Calculated properties

polar orthorhombic HfO2 (space group 29) with cation-site Sr at 3.12% and compensating O vacancies on 1.56% of the O sublattice, (111) film, -1% biaxial strain, one Hf31SrO63 SQS by HSE06 on r2SCAN+rVV10 geometries (remark: not checked against measurements) -> calculated band-gap energy (counting any defect levels) 5.30 eV
gas-phase dissociative electron attachment e⁻ + Me2S → SMe⁻ + CH3, parent molecule: dimethyl sulfide by ωB97M-V//ωB97X-D3(BJ) (remark: not checked against measurements) -> thermochemical threshold at 0 K 1.32 eV
amorphous phase of In-Ga-Zn-O with 4:1:1 cation stoichiometry, Ga atom (bonded to 4 O; to 5 O without the defect; 2.45 Å from the defect) at an O vacancy (charge +2; the missing O was bonded to 3 In and 1 Ga; nearest metals In at 2.2 Å, In at 2.3 Å, In at 2.4 Å, Ga at 2.4 Å and In at 3.1 Å) by DFT-r2SCAN (remark: not checked against measurements; a learned potential made the glass; without the cell's charged background, about 0.2 eV higher per unit of positive charge; with the core hole its sign may differ) -> initial-state contribution to the Ga 1s binding energy shift from the average over Ga atoms in the defect-free film 0.17 eV, change in the atom's initial-state Ga 1s binding energy on introducing the defect 0.26 eV
a free-standing (001) film of 6 cation layers cut from θ (C2/m) Al2O3, indexed on a 11.8 × 2.9 × 5.6 Å cell, at -2% biaxial strain, bare by HSE06 on r2SCAN+rVV10 geometries (remark: this method missed its lab check; the k-mesh can miss a band edge) -> bulk-referenced ionization potential (average of the two surfaces) 7.95 eV
isolated system of one neutral hydrogen atom and one neutral carbon atom, minimum-energy electronic state among those found by scalar-relativistic r2SCAN -> energy of the next electron configuration found above the lowest at 0.15 Å separation 0.99 eV, energy of the next electron configuration found above the lowest at 0.2 Å separation 0.33 eV, energy of the next electron configuration found above the lowest at 0.25 Å separation 0.11 eV, energy of the next electron configuration found above the lowest at 0.3 Å separation 0.08 eV, energy of the next electron configuration found above the lowest at 0.35 Å separation 0.10 eV, energy of the next electron configuration found above the lowest at 0.4 Å separation 0.14 eV
reaction SiF* → F* + Si* on Si-terminated Mo5Si3(110) by rev-vdW-DF2 (remark: the saddle has no imaginary mode on a rigid slab) -> fluorine-silicon distance in the activated complex (bond being broken) 2.04 Å, q_Bader(ads) at the TS -0.60 e, ZPVE correction to the forward barrier height -0.04 eV
plasma-free, thermal ALD of TiSi2 on the Si-terminated (111) face of its C54 polymorph, dosing Ti(C6H6)2 before SiH2I2, doses: 10 Pa for 2 s then 100 Pa for 10 s, with 5 s purges by a mean-field microkinetic model on r2SCAN+rVV10//rev-vdW-DF2 (worse than guessing on published processes) (remark: this model missed its lab check; the model has no sink for the precursor's carbon, so any that stays limits growth; saturation is unsure, as dense layers rebuild the surface; no growth of TiSi2, with solid SiC favoured; that may be false, as this functional puts deposition too far uphill) -> net GPC (Si, 300 °C) 0.00 atoms/nm², net GPC (Ti, 300 °C) 0.00 atoms/nm², net GPC (Si, 400 °C) 0.00 atoms/nm², net GPC (Ti, 400 °C) 0.00 atoms/nm²
m-Hf0.5Zr0.5O2 (space group P21/c) with substitutional Ga at 6.25% of cation sites and F at 3.12% of anion sites, zero external stress, random alloy modelled by one Hf15Zr15Ga2O62F2 SQS by r2SCAN+rVV10 (remark: not checked against measurements) -> ⟨ε∞⟩ 4.63
bare W(110) versus amorphous SiO2 with 4.1 OH per nm², initial uptake of triethylaluminium with no inhibitor, precursor at 10 Pa by transition-state theory on rev-vdW-DF2//r2SCAN+rVV10 (no better than guessing on published processes) (remark: this method missed its lab check on sticking probabilities; first steps on ideal surfaces, not a film's selectivity; one patch of a glass that a learned potential made; the slab has a lower form; this approach missed its lab check on selectivity; uptake on W(110) may be too high) -> log10 of the ratio of the uptake rate on W(110) to that on SiO2 at 150 °C 0.0, log10 of the ratio of the uptake rate on W(110) to that on SiO2 at 250 °C 0.0, log10 of the ratio of the uptake rate on W(110) to that on SiO2 at 350 °C 0.1
low-density a-InGaZnO4 (ρ = 5.24 g/cm³), Ga atom (bonded to 4 O; 3.97 Å from the defect) at an O vacancy holding two H (charge +2; as one H on metal and a hydroxyl; the missing O was bonded to 2 In and 2 Zn; nearest metals In at 2.0 Å, In at 2.2 Å, Zn at 2.2 Å, Zn at 2.3 Å and Ga at 3.4 Å) by DFT-r2SCAN (remark: such values missed their lab check; a learned potential made the glass) -> nuclear quadrupole coupling constant C_Q of ⁷¹Ga 20.5 MHz, EFG tensor asymmetry 0.60
Si(001)-(2×1) with all other surface sites capped by H, reaction SiH3* + H* → SiH2* + H2(g) (elimination from an adsorbed fragment; the group's H leaves with the other site's H) at the two atoms of one dimer (Ge-SiH3 and Ge-H), surface cell area 2.36 nm² by RPBE//r2SCAN+rVV10 (remark: not checked against measurements; a spin crossing wasn't calculated; a structure isn't fully relaxed; its electronic state is in doubt; the path's product lies well above the lowest) -> reverse barrier from the adsorbed products 0.11 eV
ZrSiO4 (I4_1/amd), gold substitutional on silicon (AuSi) by r2SCAN with HSE06 band edges (remark: spin-orbit coupling matters here, and is left out; less sure for a partly filled d or f shell; the host's gap may be too narrow) -> (+1/0) CTL above the VBM 1.36 eV, (+1/0) CTL below the CBM 5.09 eV, (0/-1) CTL above the VBM 2.17 eV, (0/-1) CTL below the CBM 4.27 eV, (-1/-2) CTL above the VBM 3.50 eV, (-1/-2) CTL below the CBM 2.95 eV
AuTe2Cl (Cmcm), r2SCAN structure, axes a < c < b by LAK (remark: without dispersion, so weakly bound layers or chains may lie too far apart; its Fermi surface is small, so slight doping could change this greatly) -> ballistic conductance per unit area across the (001) plane 0.0283 ×10¹⁵ S/m², ballistic conductance per unit area across the (100) plane 0.0364 ×10¹⁵ S/m², ballistic conductance per unit area across the (010) plane 0.00460 ×10¹⁵ S/m², ballistic conductance per unit area across the (110) plane 0.0346 ×10¹⁵ S/m², ballistic conductance per unit area across the (101) plane 0.0367 ×10¹⁵ S/m², ballistic conductance per unit area across the (011) plane 0.0231 ×10¹⁵ S/m²
4H-SiC, gold substitutional on silicon (AuSi), hexagonal Si site, spin moment 3 μB in charge state 0 and 2 μB in charge state -1 by DFT-HSE06 (remark: from an extrapolated curve; such barriers missed their lab check, and real ones can be far lower) -> classical activation energy for electron capture at charge 0, from the CC diagram 1.63 eV
sinoite (Si2N2O), nitrogen vacancy defect paired with a boron substitutional on silicon (VN–BSi), charge -1, spin 1/2, about C1 symmetry, nucleus: N with 3 Si at 1.71 to 1.83 Å, 3.2 Å from the atom with the most spin by DFT-HSE06 (remark: this charge is never the stable one) -> site-projected net spin of p character (PAW sphere) 0.019 electrons
CH3CH2CH2C* ⟶ CH3CH2CHC* + H* dissociation on the mixed Ru/Si-terminated (110) facet of RuSi (CsCl type) by harmonic transition-state theory on r2SCAN+rVV10//rev-vdW-DF2 (remark: the same calculation in rev-vdW-DF2 missed its lab check on barriers) -> log10 of the forward rate constant in s⁻¹ at 200 °C 10.9, log10 of the forward rate constant in s⁻¹ at 300 °C 11.2, log10 of the forward rate constant in s⁻¹ at 400 °C 11.4, log10 kb (s⁻¹ per site, unit coverages) at 300 °C 9.2
bare W(110) slab, reaction Ru(dmpd)2 → C14H21Ru* + H* (by C-H scission; Ru(dmpd)2 = bis(2,4-dimethylpentadienyl)ruthenium), 1.13 nm² surface unit cell by r2SCAN+rVV10 (remark: not checked against measurements) -> reaction energy before product desorption, relative to the separated reactants, with the surface annealed -6.05 eV
amorphous indium gallium oxide (1:2 In:Ga) with one O replaced by N, threefold O site in the pristine host, with Ga at 1.82 Å and In at 2.10 and 2.21 Å by HISS (remark: a learned potential made the glass; not checked against measurements, and a related check on crystals missed; a single hole may be bound too weakly; one site in one model) -> (+1/0) CTL below the CBM 2.09 eV, (0/-1) CTL below the CBM 1.08 eV, (+1/0) CTL above the VBM 1.69 eV, (0/-1) CTL above the VBM 2.70 eV
antipolar Hf0.5Zr0.5O2 (orthorhombic, Pbca, No. 61) with cation-site occupancies of 6.25% Y and 3.12% Ge and a compensating O-site vacancy fraction of 1.56%, zero external stress, random alloy modelled by one Zr15Hf14Y2GeO63 SQS by r2SCAN+rVV10 (remark: not checked against measurements) -> ΔE vs. Pca2_1 -10.6 meV per formula unit
wurtzite GaN (P63mc), Al on Ga's site next to a vacancy of Ga, charge -1, spin 1, about C1 symmetry, nucleus: Ga with 4 N at 1.93 to 1.98 Å, 1.93 Å from the atom with the most spin by DFT-HSE06 (remark: the isotropic part lacks core polarization) -> ⁶⁹Ga isotropic hyperfine coupling -47.8 MHz, dipolar hyperfine coupling T(⁶⁹Ga) (A∥ = A_iso + 2T) 0.40 MHz
bare TiN(100), full inhibitor layer of methanesulfonic acid (bound by MeSO3H → CH3SO3* + ½ H2), 1.78 nm² cell, 5.6 molecules per nm² by optB88-vdW//r2SCAN+rVV10 (remark: r2SCAN+rVV10 missed its lab check on layers' densities and losses) -> average reaction energy per molecule -2.83 eV, reaction energy of putting back the most weakly held molecule -2.75 eV
monoclinic (P21/c) HfO2 with N on 1.56% of the anion sites and F on 1.56% of the anion sites, Hf32O62NF periodic cell, no epitaxial constraint, relaxed lattice by DFT-HSE06 (remark: not checked against measurements) -> short lattice constant of the pseudocubic cell 5.134 Å, intermediate pseudo-cubic cell parameter 5.174 Å, pseudocubic long-axis length 5.307 Å
polar orthorhombic (Pca21) Hf0.5Zr0.5O2 with Sc on 6.25% of the cation sites and compensating vacancies on 1.56% of the O sites, (001) film at +3% biaxial strain, one quasi-random Hf15Zr15Sc2O63 cell, single domain, axis 1 the long one and 3 along the polarization as counted from fluorite by DFT-r2SCAN (remark: not checked against measurements) -> piezoelectric coefficient e33 -2.42 C m⁻², piezoelectric coefficient e31 -4.37 C m⁻², piezoelectric coefficient e32 -2.37 C m⁻², piezoelectric coefficient e15 -0.83 C m⁻², piezoelectric coefficient e24 0.22 C m⁻²
the fourth transition state in the aqueous cleavage of the Si-O bond of Si(NH2)3-OSiH3 (a cluster model of silicon oxynitride) by water (helped by H3PO4), 3 further explicit waters, etchant at 1 mol/L, associative path; at this point: H transfer by ωB97M-V/SMD//B3LYP-D4 -> WBI(Si–O_leaving) 0.70, IAO net charge q(Si) of the central atom 1.82 e, intrinsic atomic orbital (IAO) charge of the departing oxygen -1.01 e
BN (F-43m), Si on B's site next to a vacancy of N, charge -2, atom: Si with 3 B at 1.94 Å and 3 N at 2.04 Å, part of the defect by PBEsol ΔSCF on r2SCAN geometries (remark: such values missed their lab check; the frozen core may make Si's shifts 10 to 20% too large) -> Si 2p core-level shift with respect to Si_B in the +1 charge state -5.85 eV
gas-phase ligand-exchange reaction Al(CH3)2Cl + SiH3N(CH3)2 → Al(N(CH3)2)(CH3)Cl + SiH3CH3 by r2SCAN-D4//ωB97X-D3(BJ) (remark: not checked against measurements) -> 298 K activation enthalpy for the singlet channel measured from the separated-reactant asymptote -3.7 kJ mol⁻¹
amorphous Ga-Zn oxide (Ga:Zn = 5:1), O atom (bonded to 3 Ga and 1 Zn; 3.26 Å from the defect) at interstitial H (charge -1; as H on metal; nearest metals Ga at 1.6 Å, Ga at 2.4 Å, Ga at 2.9 Å, Ga at 3.0 Å and Zn at 3.1 Å) by LAK on r2SCAN geometries (remark: such values missed their lab check; a learned potential made the glass; usually not the lowest form at this charge; the sign means little, as η is near 1) -> NQCC C_Q for ¹⁷O -1.14 MHz
a-SiO2 (4.1 OH/nm²), reaction [C4H9O3P]H* + HfI4 → [C4H9O3P]HfI3* + HI at a full inhibitor layer of butylphosphonic acid (bound by BuPO3H2 + OH* → PC4H10O3* + H2O; 3.4 per nm²), supercell area 1.45 nm², p_gas = 10 Pa by transition-state theory on ωB97M-V//r2SCAN+rVV10 (remark: not checked against measurements; a chelated product may be lower; one patch of a glass that a learned potential made; the slab has a lower form; with estimated vibrations) -> common logarithm of the rate coefficient for the reverse process (per second) at 250 °C 8.9, EA (Arrhenius) for volatile product desorption at 250 °C 0.69 eV, log10(k_des/s⁻¹) of the gaseous product at 250 °C 9.5
additional lithium atom in the amorphous AlN matrix, in charge state +1, mean value across supercells by HSE06 on r2SCAN geometries (remark: not checked against measurements; a learned potential made the glass) -> energy barrier to migrate 10 Å from the most stable site 1.95 eV
gas-phase dissociative electron attachment e⁻ + InH3(SMe2) → InH2(SMe2) + H⁻ by PBE0-D3(BJ)//ωB97X-D3(BJ) (remark: not checked against measurements) -> thermochemical threshold at 0 K 2.42 eV
interstitial O in amorphous In-Ga-Zn oxide (In:Ga:Zn = 1:1:2), at a site where it rests at charge 0 as a peroxide ion, with O bonded to Zn at 1.98 Å, In at 2.30 Å, In at 2.33 Å, and O bonded to Zn at 2.05 Å, Zn at 2.30 Å, Fermi level at the conduction band minimum, against ½O2 by DD-PBE0 (remark: a learned potential made the glass; not checked against measurements, and a related check on crystals missed; one site in one model) -> E_f (q = 0) 0.96 eV, E_f (q = -2) -2.55 eV
gas-phase reaction GeCl2(OH)2 → GeCl(OH)2 + Cl by a collision-limit estimate on PBE0-D3(BJ) (remark: not checked against measurements) -> common logarithm of an upper bound on the high-pressure-limit rate constant in s⁻¹ at 200 °C -25.2, common logarithm of an upper bound on the high-pressure-limit rate constant in s⁻¹ at 300 °C -17.9, common logarithm of an upper bound on the high-pressure-limit rate constant in s⁻¹ at 400 °C -12.7